First-principles data

Crystal; Symmetry; Method; Calculated band gap [eV]
TiYLaO5; P2_1/m; r2SCAN meta-GGA; 3.83
MoNaAs; P2_1/m; HSE06 hybrid DFT; 0.00
Bi3O4I; P4/mmm; HSE06 hybrid DFT; 2.25
AcAsS; Pnma; HSE06 hybrid DFT; 0.00
CuY2LiSe4; P2_1/c; an optimally tuned hybrid with spin-orbit coupling; 3.10
SnCa4As4; P2_12_12_1; r2SCAN meta-GGA; 1.00
ScAg2S2Cl; P-3m1; HSE06 hybrid DFT; 1.59
Ga4AsPS3; Pca2_1; HSE06 hybrid DFT; 2.91
AlHf3N; Cmcm; HSE06 hybrid DFT; 0.00
Nb4HfBa3O15; P4bm; HSE06 hybrid DFT; 3.68
Al17CuCa7Se32; P1; HSE06 hybrid DFT; 2.66
Mo8In15AgO48; Cm; r2SCANh; 1.89
Rb3HTe; Pm-3m; r2SCAN+rVV10; 3.20
In4TeSe3; R3m; an optimally tuned hybrid with spin-orbit coupling; 1.28
Ti15NiBi15SbO56; C2; HSE06 hybrid DFT; 1.67
Ga6RuFe; Cmmm; HSE06 hybrid DFT; 0.78
GeSbSe2Br; R-3m; HSE06 hybrid DFT; 0.94
In2Mg9N8; C2; HSE06 hybrid DFT; 1.72
PdK2Cs2Te2Cl2; Pbam; r2SCAN+rVV10; 1.09
K4MgBr6; R-3c; HSE06 hybrid DFT; 5.39
AlIn6As7; R3; HSE06 hybrid DFT; 0.77
Cd4Te2SeS; R3m; r2SCAN+rVV10; 0.45
Pt2NiZr3; Cmcm; r2SCAN meta-GGA; 0.00
Be2CdMg2Te5; P2_1; HSE06 hybrid DFT; 3.13